First-principles data

B3LYP-D4/C-PCM with 12 explicit outer waters run on aqueous [WCl6]⁻, octahedral, doublet finished: mean bond length from W to Cl = 2.361 Å, number of hydrogen bonds donated to the outer waters = 0.00, number of hydrogen bonds accepted from the outer waters = 2
B3LYP-D4/C-PCM with 12 explicit outer waters run on aqueous [WO2Cl(OH)(H2O)2], octahedral, singlet finished: mean bond length from W to Cl = 2.442 Å, mean bond length from W to oxo = 1.735 Å, mean bond length from W to hydroxide = 1.904 Å, mean bond length from W to water = 2.290 Å, number of hydrogen bonds donated to the outer waters = 5, number of hydrogen bonds accepted from the outer waters = 3